Simulation summary

Crystal & Symmetry & Method & Result & experiment \\
\hline
HfRb2F6 & Fm-3m, no. 225 & r2SCAN+rVV10 & crystal density 4.75 g/cc; E_compound − E_competing phases 66 meV/atom; cohesive energy per atom 5.20 eV atom⁻¹ & - \\
BaSiO2(OH)2 & Fdd2 & DFT-r2SCAN & crystal density 3.92 g/cc; E_compound − E_competing phases 4 meV/atom; cohesive energy per atom 5.26 eV atom⁻¹ & - \\
FeNiAc2O6 & R-3, no. 148 & r2SCAN+U & crystal density 8.97 g/cc; E_compound − E_competing phases 5 meV/atom; DOS at EF 0.11 per eV per atom & - \\
GaCoY & P-62m, no. 189 & DFT-r2SCAN & crystal density 6.76 g/cc; E_compound − E_competing phases 152 meV/atom; cohesive energy per atom 4.25 eV atom⁻¹; DOS at EF 0.64 per eV per atom & - \\
Mo2Mn3O8 & P1, no. 1 & DFT-r2SCAN & crystal density 5.49 g/cc; E_compound − E_competing phases 124 meV/atom; cohesive energy per atom 5.35 eV atom⁻¹ & - \\
TlF & Pbcm, no. 57 & r2SCAN+rVV10 & crystal density 9.03 g/cc; cohesive energy per atom 3.49 eV atom⁻¹ & density 8.36 g/cm³ (orthorhombic), cohesive energy 582 kJ/mol (heats of formation) \\
KCdSb & P4/nmm & DFT-r2SCAN & crystal density 4.70 g/cc; E_compound − E_competing phases -78 meV/atom; cohesive energy per atom 2.02 eV atom⁻¹ & - \\
Mn2S3O12 & R3, no. 146 & r2SCAN+rVV10 & crystal density 3.16 g/cc; cohesive energy per atom 4.54 eV atom⁻¹ & Mn2S3O12 (phase not stated): density 3.24 g/cm³ (288 K) \\
SnMgLa & Pnma, no. 62 & DFT-r2SCAN & crystal density 5.50 g/cc; E_compound − E_competing phases 16 meV/atom; DOS at EF 0.70 per eV per atom & - \\
SnCs2SbAs & Ima2, no. 46 & DFT-r2SCAN & crystal density 4.34 g/cc; E_compound − E_competing phases 10 meV/atom; cohesive energy per atom 2.55 eV atom⁻¹ & - \\
CdHg2I6 & I-42m, no. 121 & DFT-r2SCAN & crystal density 4.16 g/cc; E_compound − E_competing phases 20 meV/atom; cohesive energy per atom 1.52 eV atom⁻¹ & - \\
AgLuSb2 & P4/nmm, no. 129 & DFT-r2SCAN & crystal density 9.16 g/cc; E_compound − E_competing phases 36 meV/atom; cohesive energy per atom 3.64 eV atom⁻¹; DOS at EF 0.26 per eV per atom & - \\